gallium zinc oxide (amorphous, 2 Ga per 1 Zn), Ga atom (bonded to 5 O; 3.55 Å from the defect) at an O vacancy with one H 3.5 Å away (charge -1; as H on metal; the missing O was bonded to 2 Ga and 1 Zn; the metals nearest to the vacant site are Ga at 1.3 Å, Ga at 1.8 Å, Zn at 2.1 Å, Ga at 3.2 Å and Ga at 3.5 Å) / DFT (r2SCAN) (remark: not checked against measurements; a learned potential made the glass; metals trap two of the electrons; without the cell's charged background, about 0.2 eV higher per unit of positive charge; with the core hole its sign may differ) / initial-state Ga 1s binding-energy shift (relative to its element's mean in the defect-free film) 0.03 eV / initial-state Ga 1s binding-energy shift (relative to the same atom without the defect) 0.10 eV
indium gallium oxide (amorphous, 1 In per 2 Ga), Ga atom (bonded to 4 O; 2.77 Å from the defect) at interstitial H (charge +1; as a hydroxyl; nearest metals Ga at 2.5 Å, Ga at 2.6 Å, Ga at 2.8 Å, Ga at 2.9 Å and In at 3.1 Å) / DFT (r2SCAN) (remark: not checked against measurements; a learned potential made the glass; includes a lasting rearrangement of the glass; without the cell's charged background, about 0.2 eV higher per unit of positive charge; with the core hole its sign may differ) / initial-state Ga 1s binding-energy shift (relative to its element's mean in the defect-free film) 0.28 eV / initial-state Ga 1s binding-energy shift (relative to the same atom without the defect) 0.19 eV
amorphous form of Ga₂O₃, Ga atom (bonded to 5 O; 3.82 Å from the defect) at interstitial H (charge -1; as H on metal; nearest metals Ga at 1.6 Å, Ga at 2.5 Å, Ga at 3.0 Å, Ga at 3.2 Å and Ga at 3.3 Å) / DFT (r2SCAN) (remark: not checked against measurements; a learned potential made the glass; usually not the lowest form at this charge; includes a lasting rearrangement of the glass; without the cell's charged background, about 0.2 eV higher per unit of positive charge; with the core hole its sign may differ) / initial-state Ga 1s binding-energy shift (relative to its element's mean in the defect-free film) -0.19 eV / initial-state Ga 1s binding-energy shift (relative to the same atom without the defect) -0.16 eV
indium gallium oxide (amorphous, 1 In per 5 Ga), Ga atom (bonded to 4 O; 3.50 Å from the defect) at interstitial H (charge -1; as H on metal; nearest metals Ga at 1.5 Å, Ga at 2.7 Å, Ga at 2.9 Å, In at 3.2 Å and Ga at 3.3 Å) / DFT (r2SCAN) (remark: not checked against measurements; a learned potential made the glass; usually not the lowest form at this charge; includes a lasting rearrangement of the glass; without the cell's charged background, about 0.2 eV higher per unit of positive charge; with the core hole its sign may differ) / initial-state Ga 1s binding-energy shift (relative to its element's mean in the defect-free film) -0.12 eV / initial-state Ga 1s binding-energy shift (relative to the same atom without the defect) -0.02 eV
gallium zinc oxide (amorphous, 5 Ga per 1 Zn), Ga atom (bonded to 5 O; 3.08 Å from the defect) at interstitial H (charge -1; as H on metal; nearest metals Ga at 1.6 Å, Ga at 2.6 Å, Ga at 2.7 Å, Ga at 2.8 Å and Zn at 2.9 Å) / DFT (r2SCAN) (remark: not checked against measurements; a learned potential made the glass; usually not the lowest form at this charge; without the cell's charged background, about 0.2 eV higher per unit of positive charge; with the core hole its sign may differ) / initial-state Ga 1s binding-energy shift (relative to its element's mean in the defect-free film) -0.07 eV / initial-state Ga 1s binding-energy shift (relative to the same atom without the defect) -0.07 eV
gallium zinc oxide (amorphous, 1 Ga per 1 Zn), Ga atom (bonded to 5 O; 3.40 Å from the defect) at an O vacancy (charge 0; the missing O was bonded to 1 Ga and 2 Zn; nearest metals Ga at 1.5 Å, Zn at 1.8 Å, Zn at 2.1 Å, Ga at 2.8 Å and Ga at 3.3 Å) / DFT (r2SCAN) (remark: not checked against measurements; a learned potential made the glass; with the core hole its sign may differ) / initial-state Ga 1s binding-energy shift (relative to its element's mean in the defect-free film) -0.11 eV / initial-state Ga 1s binding-energy shift (relative to the same atom without the defect) 0.03 eV
amorphous In-Ga-Zn oxide (In:Ga:Zn = 1:4:1), Ga atom (bonded to 4 O; to 5 O without the defect; 2.47 Å from the defect) at an O vacancy holding one H (charge +1; as H on metal; the missing O was bonded to 1 In and 3 Ga; nearest metals Ga at 1.9 Å, Ga at 2.1 Å, Ga at 2.5 Å, In at 2.5 Å and Ga at 3.2 Å) / DFT (r2SCAN) (remark: not checked against measurements; a learned potential made the glass; without the cell's charged background, about 0.2 eV higher per unit of positive charge; with the core hole its sign may differ) / initial-state Ga 1s binding-energy shift (relative to its element's mean in the defect-free film) 0.19 eV / initial-state Ga 1s binding-energy shift (relative to the same atom without the defect) 0.31 eV
gallium zinc oxide (amorphous, 1 Ga per 2 Zn), Ga atom (bonded to 4 O; 3.97 Å from the defect) at an O vacancy holding one H (charge -1; as H on metal; the missing O was bonded to 4 Zn; nearest metals Zn at 1.8 Å, Zn at 1.8 Å, Zn at 2.0 Å, Zn at 2.2 Å and Ga at 3.1 Å) / DFT (r2SCAN) (remark: not checked against measurements; a learned potential made the glass; it may ionize in a larger cell; metals trap two of the electrons, and in HSE06 such forms are almost never as stable as charge +1; without the cell's charged background, about 0.2 eV higher per unit of positive charge; with the core hole its sign may differ) / initial-state Ga 1s binding-energy shift (relative to its element's mean in the defect-free film) -0.52 eV / initial-state Ga 1s binding-energy shift (relative to the same atom without the defect) -0.10 eV